{"formula": "substitutional Ru (for Al) at the Al3Sc(111)‖BLG coincidence interface", "case": "one solute atom per 0.87 nm², matched at 3:16 surface cells, rotated by 30°, graphene strained by 1.8% and 1.8%", "xc": "rev-vdW-DF2", "remark": "not checked against measurements; an idealized interface, with no sites tried inside the graphene; a lower, rearranged form isn't counted", "segregation energy from a substitutional site in bulk Al3Sc (negative if bound) (most stable site) [eV]": 0.44}
{"formula": "Mn substituting for Sc at the Al3Sc(111)/N-terminated TiN(111) coincidence interface", "case": "0.87 nm² of interface per solute atom, surface cell ratio 1:4, relative rotation 0°, residual TiN strain -3.4% / -3.4%", "xc": "r2SCAN", "remark": "not checked against measurements; an idealized interface, with no sites tried inside the TiN", "segregation energy from a substitutional site in bulk Al3Sc (negative if bound) (most stable site) [eV]": -0.28}
{"formula": "Ta_Al at the Σ5 (310)[001] STGB in L1₂ Al3Sc", "case": "solute on the Al site 2.2 Å away from the interface plane, boundary area of 1.06 nm² per solute atom", "xc": "r2SCAN", "remark": "not checked against measurements", "segregation energy from a substitutional site in bulk Al3Sc (negative if bound) [eV]": -0.54}
{"formula": "Ti substituting for Al at the coincidence interface of Al3Sc(111) with Ti(0001)", "case": "areal solute density 1/0.87 nm⁻², commensurate 1:4 surface cells, θ = 0°, ε(Ti) = -1.6%, -1.6%", "xc": "PBEsol", "remark": "not checked against measurements; an idealized interface, with no sites tried inside the Ti", "segregation energy from a substitutional site in bulk Al3Sc (negative if bound) (most stable site) [eV]": -0.04}
{"formula": "substitutional W on Sc sites at the Al3Sc(111)/O-terminated α-quartz SiO2(0001) coincidence interface", "case": "substituting on the most open Sc site, one solute atom per 0.87 nm², matched at 3:4 surface cells, rotated by 30°, SiO2 strained by 1.7% and 1.7%", "xc": "r2SCAN", "remark": "not checked against measurements; an idealized interface, with no sites tried inside the SiO2; the partner has distorted; a lower structure may exist", "segregation energy from a substitutional site in bulk Al3Sc (negative if bound) [eV]": -0.61}